Task: estimate the r2SCAN+rVV10 result for RbCu(OH)4 in C2/m.
Answer: atomic volume 10.8 Å³ per atom